According to DFT (PBEsol), GeSi5 [Imm2] (+2% uniaxial strain along [001]) has a lowest optical phonon frequency at Γ (imaginary shown as negative) of 112.8 cm^-1.